tetragonal La₂YS [I4/mmm]
functional: r²SCAN
density: 5.27 g/cm³
cohesive energy: 4.77 eV/atom

cubic YMgCd₂ [Fm-3m]
functional: r²SCAN
density: 6.10 g/cm³
energy above competing phases: -44 meV/atom
cohesive energy: 2.34 eV/atom
states at Fermi level: 0.32 per eV per atom

tetragonal SrPbS₂ [I4₁/amd]
functional: r²SCAN
density: 5.49 g/cm³
cohesive energy: 4.20 eV/atom

AgNbO3 [Pnma]
functional: r²SCAN
density: 6.75 g/cm³
energy above competing phases: 18 meV/atom
cohesive energy: 5.64 eV/atom
lab value: AgNbO3 (phase not stated): density = 6.8 g/cm³ (theoretical (X-ray) density)

monoclinic BPO₃F₂ [Cc]
functional: r²SCAN
density: 2.66 g/cm³
energy above competing phases: -10 meV/atom
cohesive energy: 5.47 eV/atom

rhombohedral Ba₂NF [R-3m]
functional: r²SCAN+rVV10
density: 5.68 g/cm³
cohesive energy: 4.56 eV/atom

rhombohedral K₃WO₃F₃ [R3]
functional: r²SCAN+rVV10
density: 4.05 g/cm³
energy above competing phases: -43 meV/atom
cohesive energy: 5.02 eV/atom

trigonal GeSb₂O₆ [P312]
functional: r²SCAN
density: 6.16 g/cm³
energy above competing phases: 92 meV/atom
cohesive energy: 4.40 eV/atom